compound; space group; case; theory; result
Mo2Si; I4/mcm, #140; -; r2SCAN; mean atomic volume 14.4 Å³ per atom
ScZr5N6; C2/m, #12; -; r2SCAN; "mass density 6.79 g cm⁻³; energy relative to competing phases 7 meV atom⁻¹; atomization energy per atom 7.10 eV/atom; density of states at the Fermi level 0.28 per eV per atom"
Ag2HgSiSe3S (0 1 0); Cm, #8; -; r2SCAN; surface energy per unit area 0.32 J m-2
Gd2S3-type Y2O3; -; silicon interstitial (Si_i); the study of a defect (r2SCAN, against HSE06's band edges); "E_form (mid-gap Fermi level, growth conditions favoring the defect) -1.71 eV; midgap interstitial formation energy E_form relative to the elemental phase -1.93 eV"